Computed values

Crystal	Space group	Case	measured	Theory	Remark	Result
monoclinic NbTe2	C2/m	In substituting for Nb (site 1 of 2), 1 in 9	-	optB88-vdW	-	density of electronic states g(E) within roughly 0.4 eV on either side of the Fermi level 0.504 states/eV per atom
Sc5InN6	Cmmm	-	-	DFT (PBE)	-	Debye characteristic temperature from elastic data 758.9 K
W<sub>2</sub>S<sub>3</sub>Se	C2/m, monoclinic	-	-	PBE+D3(BJ)	-	lattice constant a 25.29 Å; b 3.185 Å; length of lattice vector c 5.512 Å
La2GaAlO6	I4/m	-	-	DFT (PBEsol)	-	lowest zone-center optical phonon frequency (negative if imaginary) -62.71 1/cm; one-third of the trace of the high-frequency dielectric tensor 4.780
Al<sub>4</sub>Ni<sub>3</sub>	C2/m, monoclinic	-	-	DFT (PBE)	-	atomic volume 14.5 Å3/atom
Hg5S2Se2Te	Imm2	(100) surface, 6.5 Å film	-	DFT (PBEsol)	-	valence band maximum below the vacuum level 5.11 eV
AlInSb<sub>2</sub>	P-4m2, tetragonal	-	-	PBE+D3(BJ)	-	bulk modulus B 47 GPa
Sn<sub>2</sub>Sb<sub>2</sub>Se<sub>5</sub>	Cm, monoclinic	(010) surface, 11.8 Å slab	-	DFT-LDA	-	EA 4.12 eV
Cu<sub>2</sub>Sc<sub>2</sub>Sr<sub>3</sub>O<sub>5</sub>S<sub>2</sub>	I4/mmm, tetragonal	As<sub>S</sub> center, on 1 of 4 sublattice sites	-	TPSS	doubtful: it includes the strain energy of another functional's geometry	energy of substitution 1.48 eV
TiO2-II	Pbcn	(010) surface, 5.6 Å film	TiO2 (phase not stated): electron affinity 3.9 eV	HSE06 hybrid DFT	-	EA 4.14 eV
Sn<sub>2</sub>Cu<sub>5</sub>Ag	Pmm2, orthorhombic	In<sub>Ag</sub> center, on 1 of 4 sublattice sites	-	vdW-DF-C09	doubtful: it includes the strain energy of another functional's geometry	energy of substitution 0.49 eV
Sn4TeS3Se4	P3m1	sheet, 2 layers	-	revPBE+D3(BJ)	-	cleavage energy 0.60 J m-2
Mo<sub>2</sub>S<sub>3</sub>Se	P3m1, trigonal	P<sub>S</sub> center (site 1 of 3), doped with 16.7% phosphorus	-	HSE03	-	computed HOMO-LUMO gap 0.000 eV
InScN<sub>2</sub>	Pmmn, orthorhombic	-	-	DFT (PBE)	doubtful: it includes the strain energy of another functional's geometry	heat of formation -0.75 eV per atom
CaCl2-type germanium(IV) oxide	-	F<sub>O</sub> center, 1-in-16 doping, with -1% equibiaxial strain parallel to (100)	-	DFT-LDA	doubtful: it includes the strain energy of another functional's geometry	energy of substitution 0.97 eV
(11-20)-oriented In2GaAlP4 surface	P3m1	film 8.1 angstroms in thickness	bulk Al0.25Ga0.25In0.5P (alloy, F-43m): band gap 2.25 eV (disordered alloy, at direct-indirect crossover composition)	DFT (PBE)	-	computed E<sub>g</sub> 1.78 eV